Simulation summary

[r2SCAN meta-GGA] Sr5LaIn6 (Cmmm, orthorhombic): electrons per atom (filled shells, In 5p) = 2.5, band centre from the Fermi level (filled shells, In 5p) = -1.27 eV